Calculated properties

## Pt4S3Se5 [Cm, #8], sheet, layer count 1
rVV10 results
calculated Eg: 1.3 eV

## Mg3IrGa3Ge2 [P-62m, #189]
MACE-MPA-0 (machine-learned potential) results
arithmetic mean of the Voigt and Reuss shear moduli: 23.03 GPa
Hill-averaged Young's modulus: 62.18 GPa
C11: 91.98 GPa
C12: 52.61 GPa
C13: 59.41 GPa
C33: 94.98 GPa

## MnFe2Ni [P4mm, #99], Al dopant on a Ni site, 1/9 substitution
SevenNet-l3i5 (machine-learned potential) results
substitution energy E_sub: -1.2 eV

## Ta7BiGa4C4 [P-3m1], far pair
HSE06 hybrid DFT results
DOS near EF (about ±0.4 eV): 0.312 states/eV per atom

## KPtO6I [P312]
HSE06 hybrid DFT results
remark: doubtful
electron band mass: 2.45 m_0

## Rh2InSi [P4/mmm, #123], Ag dopant on an In site, 1/8 substitution
r2SCAN meta-GGA results
DOS near EF (about ±0.4 eV): 0.277 states/eV per atom

## Nb4AuZnC2 [P-6m2, #187], neutral C self-interstitial, pure-element reservoirs, 32-atom supercell
MS-B86bl results
remark: doubtful: it includes the strain energy of another functional's geometry
defect formation enthalpy ΔHf: 1.2 eV

## (100)-oriented Ag2TeI4 surface [I4/m, #87], film thickness 16.0 Å
HSE06 hybrid DFT results
calculated Eg: 2.0 eV

## Ca3AuSn3Ge2 [P-62m, #189]
HSE06 hybrid DFT results
DOS near EF (about ±0.2 eV): 0.331 states/eV per atom

## Hg2SrZnO4 [P2/m]
HSE06 hybrid DFT results
V/N: 17 Å³ per atom

## MnAlB [C2/m], (010) surface, 4.4 Å film
DFT (PBEsol) results
DOS near EF (about ±0.2 eV): 0.569 states/eV per atom
spin polarisation in the vicinity of the Fermi level: -46.06 %
maximum spin magnetic moment on a single atom: 2.083 Bohr magnetons

## TiCo2Sn [P4/mmm], (110) surface, 6.5 Å film
DFT (PBEsol) results
mean NN distance: 2.482 Å
film thickness measured between the outermost atomic centers: 4.989 Å
closest atom–atom distance: 2.397 Å